Computed values

When the TS1 structure on the aqueous-phase pathway for Si–O scission of Si(OSiH3)(OH)2-OSiH3 (a molecular model of SiO2) by the OH⁻ anion (3 further explicit waters, etchant at 1 mol/L, associative path; at this point: Si-O forms and H transfer) is calculated with B3LYP-D4/C-PCM, the Si-O distance (bond to the leaving group) is 1.673 Å, the magnitude of the imaginary frequency is 169 cm-1, the Si-O distance (forming bond) is 2.428 Å and the angle between the forming bond and the bond to the leaving group is 177 degrees.
We ran B3LYP-D4/C-PCM on the third transition state in the aqueous cleavage of the Si-O bond of Si(OSiH3)2(CH3)-OSiH3 (a cluster model of a low-k organosilicate) by water (helped by H2PO4⁻) (3 further explicit waters, etchant at 1 mol/L, associative path; at this point: Si-O breaks and H transfer) and found that its Si-O distance (bond to the leaving group) is 2.008 Å and its magnitude of the imaginary frequency is 645 cm-1.